First-principles data

Fe on Ga's site next to interstitial Be in wurtzite GaN (space group P63mc) (charge +1, spin 2, about Cs symmetry, nucleus: Fe with 4 N at 1.93 to 2.19 Å and 1 Be at 2.24 Å, part of the defect and with the most spin) was studied in DFT-HSE06 (remark: transition-metal guests' couplings missed their lab check; the orbital term is left out, and may be large), where its isotropic hyperfine constant a of iron-57 equals -6.60 MHz and its ⁵⁷Fe dipolar hyperfine parameter A_dip (A∥ = A_iso + 2A_dip) equals 5.63 MHz.